First-principles data

| Formula | Space group | Case | Theory | Remark | Result |
|---|---|---|---|---|---|
| diamond cubic elemental silicon | - | S_Si–S_Si pair, net spin 1 μB at charge +1 and 0 μB at charge 0 | HISS | depends on the cell's size; from an extrapolated curve; such barriers missed their lab check, and real ones can be far lower | classical electron trapping barrier from configuration-coordinate potential energy curves, defect charge +1 before capture 0.24 eV |
| rhodium aluminide (RhAl) | Pm-3m, no. 221 | ruthenium diffusion by exchange with a vacancy, starting from Ru on Al's site and a vacancy of Al, whose lowest pair has Ru moved to Rh's site | optB86b-vdW on r²SCAN geometries | not checked against measurements; the host rearranges differently round the pair and the lone vacancy | solute–vacancy binding enthalpy at 0 K (positive when the pair is bound) 0.45 eV |
| MeSH adsorbed on bare monoclinic HfO2(-111) | - | coverage 0.76 per nm², intact | RPBE-D3//r²SCAN+rVV10 | not checked against measurements; at best metastable, as a reacted form is lower in r2SCAN+rVV10 | adsorption energy, negative when adsorption is favourable -0.94 eV |
| reaction Ir(hfac)(CO)2* → Ir(CF3C(O)CC(CF3)O)(CO)2* + H* on Ir(100) | - | hfac: hexafluoroacetylacetonate | rev-vdW-DF2 | this method missed its lab check; it probably has a faster way to split | activation barrier relative to the adsorbed reactant 0.60 eV; transition-state energy referenced to the vapor-phase reactant -2.91 eV |
| H2 adsorbed on Mo(110) precovered with 3.6 PF3 per nm² | - | 1.12 nm² cell | r²SCAN+rVV10//rev-vdW-DF2 | the same calculation in rev-vdW-DF2 missed its lab check on clean surfaces; it may split as it lands | surface binding energy of the adsorbate, Eb (negative if bound) -0.46 eV |
| [VO(C2H5O7P2)(OH)(H2O)2]2− in water | - | distorted octahedral, doublet, ligand bound by 2 phosphoryl O, protonated at alcohol O and phosphoryl O; ligand, in any protonation state: 1-hydroxyethane-1,1-diphosphonate | ωB97M-V/SMD//B3LYP-D4 with no outer waters | - | HOMO energy -9.146 eV; LUMO energy level (E_LUMO, potentially a diffuse state) 0.747 eV; implicit solvation energy -818.7 kJ mol⁻¹; molecular dipole moment referenced to the center of mass 10.24 D |
| Cl-adsorbed Rh(111) (θ = 8.0 Cl/nm², initially adsorbate-free surface) | - | 0.75 nm² cell | r²SCAN+rVV10 | r2SCAN+rVV10's magnetism here may be an artefact; this method missed its lab check on level shifts | work function Φ 5.93 eV; work function shift with respect to the unmodified surface 0.69 eV |
| (101)-oriented alpha-cristobalite SiO2 with a silanol number of 4.9 OH/nm2 (all single silanols) | - | reaction O-SiH3* + HCOOH → O-SiH2(O2CH)* + H2 (co-reactant's ligand exchange; following O-H* + SiH3(NiPr2) → O-SiH3* + HNiPr2; the grafted Si is bonded to one O of the surface), 1.63 nm² cell | transition-state theory on HSE06-D3(BJ)//r²SCAN+rVV10 with a ωB97M-V cluster correction | r2SCAN+rVV10 missed its lab check on barriers | log10 of the pseudo-first-order rate constant (s⁻¹) for reaction of a free site with the gas at 1 Torr and 100 °C -9.5; log10 of the pseudo-first-order rate constant (s⁻¹) for reaction of a free site with the gas at 1 Torr and 200 °C -7.5; log10 of the pseudo-first-order rate constant (s⁻¹) for reaction of a free site with the gas at 1 Torr and 300 °C -6.2; log10 of the pseudo-first-order rate constant (s⁻¹) for reaction of a free site with the gas at 1 Torr and 400 °C -5.2; log10 of the rate constant (s⁻¹) for reaction from the adsorbed state at 100 °C -7.5; log10 of the rate constant (s⁻¹) for reaction from the adsorbed state at 200 °C -3.6 |
| H_i in a-InGaZnO4 | - | 168-atom sample no. 7 | DD-PBE0 + transition-state theory with r²SCAN prefactors | a learned potential made the glass; the activation energy is too high, to judge by measurements | effective activation energy of defect diffusion, charge state +1, 100 to 400 °C 1.04 eV; lg(D0 / cm² s⁻¹), charge state +1, Arrhenius fit over 100–400 °C -2.2 |
| gaseous GaMe(NCO) | - | name: (isocyanato)(methyl)gallium | binary-encounter-Bethe (BEB) theory on G0W0 levels//ωB97X-D3(BJ) | this method missed its lab check | maximum total EI cross section 11.1 Å² |
| amorphous ternary oxide containing gallium and zinc in a mole ratio of 1 to 2 | - | Ga atom (bonded to 4 O; 2.55 Å from the defect) at interstitial H (charge -1; as H on metal; nearest metals Ga at 1.5 Å, Ga at 2.6 Å, Zn at 2.9 Å, Zn at 3.0 Å and Ga at 3.1 Å) | DFT (r2SCAN) | not checked against measurements; a learned potential made the glass; usually not the lowest form at this charge; includes a lasting rearrangement of the glass; without the cell's charged background, about 0.2 eV higher per unit of positive charge; with the core hole its sign may differ | Ga 1s BE shift (initial state only) vs. mean Ga BE of the defect-free film -0.29 eV; defect-induced initial-state shift in the Ga 1s binding energy of the same atom -0.74 eV |
| Si3Ge (P-4m2) with In on 3.12% of the Ge sites (3.8×10²⁰ cm⁻³) | - | ordered alloy, periodic array of neutral dopants, at the undoped r2SCAN lattice, no spin-orbit coupling | TASK on r²SCAN geometries | not checked against measurements | Fermi level penetration into the valence band (rigid bands of the pure host, same hole density) 0.209 eV; N(EF) of the undoped host with rigid bands at the same hole concentration 3e+21 per eV per cm³ |
| SiF4* dissociation to SiF3* + F* on the Ru/Si termination of CsCl-type RuSi(110), Cl-precovered at 3.1 nm⁻² | - | 0.97 nm² cell | RPBE//rev-vdW-DF2 | DFT didn't follow the whole path; it binds differently on the clean surface | TS energy shift, covered minus clean surface, gas-referenced -0.08 eV |
| reaction Ti(N(CH3)2)3(Cp)* → Ti(cyclo[CCHCHCHCH])(N(CH3)2)3* + H* on Si/Ti-terminated C54-TiSi2(131) (axes a < b < c) | - | - | optB88-vdW//rev-vdW-DF2 | this method puts whole depositions too far uphill; an adsorbate's ring lies on the surface, and has nearly left its metal | reaction energy for separately adsorbed reactants and products -0.61 eV |
| amorphous In-Ga-Zn-O (In:Ga:Zn = 4:2:3) | - | O vacancy with one H 2.8 Å away (charge 0; as H on metal; the missing O was bonded to 2 In and 1 Ga; the metals nearest to the vacant site are Ga at 1.8 Å, Ga at 2.3 Å, In at 2.4 Å, Zn at 2.5 Å and In at 2.9 Å) | hybrid DFT (HSE06) | not checked against measurements; a learned potential made the glass; it may ionize in a larger cell | energy with respect to the mean of the two adjacent charge states (positive means this state is never stable) 1.92 eV |
| wurtzite GaN | P63mc | Mn on Ga's site next to interstitial H, net spin 3 μB at charge +2 and 4 μB at charge +1 | DD-r²SCAN | the pair isn't bound at some charges | (2+/+) charge transition level above the VBM 0.36 eV; (2+/+) charge transition level below the CBM 3.33 eV |